the reaction Ru(acac)2(CO)2* → Ru(acac)(CO)2* + acac* on Al-terminated RuAl(100) precovered with 4.3 C2H5 per nm², 1.61 nm² cell, acac: acetylacetonate | harmonic transition-state theory on RPBE//rev-vdW-DF2 (remark: only an estimate, as no saddle converged; may be too fast, as any rise to the separated fragments isn't counted; the reactant is unbound in this method, so this means little) | lg(k_fwd/s⁻¹) at 200 °C 13.0 | lg(k_fwd/s⁻¹) at 300 °C 13.1 | lg(k_fwd/s⁻¹) at 400 °C 13.1
Al(N(CH3)2)2Cl* → Al(N(CH3)2)2* + Cl* on the Al/Cu-terminated η2-CuAl(001) surface (axis setting b < c < a) | harmonic transition-state theory on r2SCAN+rVV10//rev-vdW-DF2 (remark: the same calculation in rev-vdW-DF2 missed its lab check on barriers) | lg(k_fwd/s⁻¹) at 200 °C 3.1 | lg(k_fwd/s⁻¹) at 300 °C 4.8 | lg(k_fwd/s⁻¹) at 400 °C 6.1 | 300 °C reverse rate constant per site at unit coverages, log10(k/s⁻¹) 5.3 | log10 of the reaction probability per gas-surface collision at 300 °C 0.0
reaction Rh(cod)(Cp)* → Rh(Cp)* + cod* on Rh(211) precovered with 7.3 CO per nm², 1.78 nm² cell, cod: 1,5-cyclooctadiene | harmonic transition-state theory on r2SCAN+rVV10//rev-vdW-DF2 (remark: the same calculation in rev-vdW-DF2 missed its lab check on clean surfaces' barriers; an adsorbate's ring lies on the surface, and has nearly left its metal; the barrier may be far too high, as the path may not begin at the reactant's lowest pose; DFT didn't follow the whole path; the slab's lower magnetic state isn't used; may be too fast, as any rise to the separated fragments isn't counted) | lg(k_fwd/s⁻¹) at 200 °C 3.9 | lg(k_fwd/s⁻¹) at 300 °C 5.5 | lg(k_fwd/s⁻¹) at 400 °C 6.6
step MoO2I2* + H* → MoO2I* + HI* on Mo(321) with a preadsorbed H coverage of 10.8 nm⁻², 1.11 nm² cell | harmonic transition-state theory on rev-vdW-DF2 (remark: this method missed its lab check on clean surfaces' barriers; the layer rearranges into a higher form than its reference, and a lower one may exist; it may split as it lands; the path's real top is probably higher; only an estimate, as no saddle converged; may be too fast, as any rise to the separated fragments isn't counted) | log10 of the forward reaction rate per site in s⁻¹ at unit coverages and 200 °C -9.4 | log10 of the forward reaction rate per site in s⁻¹ at unit coverages and 300 °C -5.3 | log10 of the forward reaction rate per site in s⁻¹ at unit coverages and 400 °C -2.5
Hf(NH2)F4* dissociation into HfF4* and NH2* on the Hf/N-terminated HfN(100) surface | harmonic transition-state theory on rev-vdW-DF2 (remark: this method missed its lab check on barriers) | lg(k_fwd/s⁻¹) at 200 °C -1.3 | lg(k_fwd/s⁻¹) at 300 °C 1.1 | lg(k_fwd/s⁻¹) at 400 °C 2.9 | 300 °C reverse rate constant per site at unit coverages, log10(k/s⁻¹) 10.4
reaction Ir(EtCp)(chd)* + O* → Ir(chd)* + cyclo[C(CH2CH3)(O)CHCHCHCH]* on Ir(211), chd: 1,3-cyclohexadiene | harmonic transition-state theory on optB88-vdW//rev-vdW-DF2 (remark: the same calculation in rev-vdW-DF2 missed its lab check on barriers; an adsorbate's ring lies on the surface, and has nearly left its metal; a much lower path may exist; only an estimate, as no saddle converged) | log10 of the forward reaction rate per site in s⁻¹ at unit coverages and 200 °C -27.4 | log10 of the forward reaction rate per site in s⁻¹ at unit coverages and 300 °C -20.4 | log10 of the forward reaction rate per site in s⁻¹ at unit coverages and 400 °C -15.4
reaction Ru(dmpd)2* → Ru(dmpd)* + dmpd* on Ru(0001) precovered with 0.6 dmpd per nm², 1.59 nm² cell, dmpd: 2,4-dimethylpentadienyl | harmonic transition-state theory on optB88-vdW//rev-vdW-DF2 (remark: the same calculation in rev-vdW-DF2 missed its lab check on clean surfaces' barriers; the path may rise further; only an estimate, as no saddle converged; may be too fast, as any rise to the separated fragments isn't counted) | lg(k_fwd/s⁻¹) at 200 °C 2.6 | lg(k_fwd/s⁻¹) at 300 °C 4.5 | lg(k_fwd/s⁻¹) at 400 °C 5.9
ZrCl4* + AlCl3* → AlCl4* + ZrCl3* on the Al-terminated D023 ZrAl3(110) surface | harmonic transition-state theory on optB88-vdW//rev-vdW-DF2 (remark: the same calculation in rev-vdW-DF2 missed its lab check on barriers; a much lower path may exist; further bonds break past the saddle) | log10 of the forward reaction rate per site in s⁻¹ at unit coverages and 200 °C -7.6 | log10 of the forward reaction rate per site in s⁻¹ at unit coverages and 300 °C -4.1 | log10 of the forward reaction rate per site in s⁻¹ at unit coverages and 400 °C -1.6 | 300 °C reverse rate constant per site at unit coverages, log10(k/s⁻¹) 3.6
reaction AlH3(N(CH3)3)* → AlH2(N(CH3)3)* + H* on Al/Ni-terminated NiAl(110) precovered with 3.7 (Cp) per nm², 1.64 nm² cell | harmonic transition-state theory on optB88-vdW//rev-vdW-DF2 (remark: the same calculation in rev-vdW-DF2 missed its lab check on clean surfaces' barriers; the layer rearranges into a higher form than its reference, and a lower one may exist; may be too fast, as any rise to the separated fragments isn't counted) | lg(k_fwd/s⁻¹) at 200 °C 12.2 | lg(k_fwd/s⁻¹) at 300 °C 12.4 | lg(k_fwd/s⁻¹) at 400 °C 12.5 | log₁₀ of the reaction probability per gas-surface collision at 300 °C, without blocking by the layer 0.0
the reaction Si3H8* → SiH3SiH2SiH2* + H* on Si-terminated tetragonal WSi2(112) precovered with 9.6 CO per nm², 1.24 nm² cell | harmonic transition-state theory on rev-vdW-DF2 (remark: this method missed its lab check on clean surfaces' barriers; the surface itself rearranges; the layer rearranges into a lower form than its reference; the layer has a lower arrangement that the search missed; counts from the reactant's rearranged layer; the top may be too high, as its layer is in a higher form than the reactant's; the search may have missed a lower arrangement of the layer; may include a further rebuilding of the surface; the layer is metastable; only an estimate, as no saddle converged) | lg(k_fwd/s⁻¹) at 200 °C -2.4 | lg(k_fwd/s⁻¹) at 300 °C 0.2 | lg(k_fwd/s⁻¹) at 400 °C 2.1
reaction CoCp(CO)2* → Co(CO)2* + (Cp)* on Si-terminated CoSi2(111) precovered with 16.1 Si per nm², 1.49 nm² cell | harmonic transition-state theory on optB88-vdW//rev-vdW-DF2 (remark: the same calculation in rev-vdW-DF2 missed its lab check on clean surfaces' barriers; DFT didn't follow the whole path; may be too fast, as any rise to the separated fragments isn't counted) | lg(k_fwd/s⁻¹) at 200 °C 9.3 | lg(k_fwd/s⁻¹) at 300 °C 9.9 | lg(k_fwd/s⁻¹) at 400 °C 10.3 | log10 of the reaction probability per gas-surface collision at 300 °C -0.4
reaction Ni(iPr-dad)2* → Ni(iPr-dad)* + iPr-dad* on Ni/Si-terminated NiSi(111) precovered with 2.6 Si per nm², 1.54 nm² cell, iPr-dad: 1,4-diisopropyl-1,4-diazabutadiene | harmonic transition-state theory on optB88-vdW//rev-vdW-DF2 (remark: the same calculation in rev-vdW-DF2 missed its lab check on clean surfaces' barriers; the saddle has no imaginary mode on a rigid slab; the surface itself rearranges; DFT didn't follow the whole path; may be too fast, as any rise to the separated fragments isn't counted) | lg(k_fwd/s⁻¹) at 200 °C 6.6 | lg(k_fwd/s⁻¹) at 300 °C 7.6 | lg(k_fwd/s⁻¹) at 400 °C 8.3 | log10 of the reaction probability per gas-surface collision at 300 °C 0.0
iodine loss from adsorbed SiFI3 (SiFI3* → SiFI2* + I*) on the Mo/Si-terminated (110) slab of tetragonal MoSi2 | harmonic transition-state theory on rev-vdW-DF2 (remark: this method missed its lab check on barriers; it probably has a faster way to split) | lg(k_fwd/s⁻¹) at 200 °C 10.2 | lg(k_fwd/s⁻¹) at 300 °C 10.6 | lg(k_fwd/s⁻¹) at 400 °C 10.9 | 300 °C reverse rate constant per site at unit coverages, log10(k/s⁻¹) 4.0 | log10 of the reaction probability per gas-surface collision at 300 °C 0.0
the reaction SiCl2F* → SiCl2* + F* on Si/Ti-terminated Ti5Si3(0001) | harmonic transition-state theory on optB88-vdW//rev-vdW-DF2 (remark: the same calculation in rev-vdW-DF2 missed its lab check on barriers; the program warned about an electronic state; the barrier may be too low, as DFT didn't follow the whole path) | lg(k_fwd/s⁻¹) at 200 °C 5.9 | lg(k_fwd/s⁻¹) at 300 °C 7.1 | lg(k_fwd/s⁻¹) at 400 °C 8.0 | 300 °C reverse rate constant per site at unit coverages, log10(k/s⁻¹) -3.0
SiH4* → SiH3* + H* on Co/Si-terminated CoSi(100) with 3.4 preadsorbed CO per nm², 1.17 nm² cell | harmonic transition-state theory on optB88-vdW//rev-vdW-DF2 (remark: the same calculation in rev-vdW-DF2 missed its lab check on clean surfaces' barriers; it may split as it lands) | lg(k_fwd/s⁻¹) at 200 °C 11.3 | lg(k_fwd/s⁻¹) at 300 °C 11.7 | lg(k_fwd/s⁻¹) at 400 °C 11.9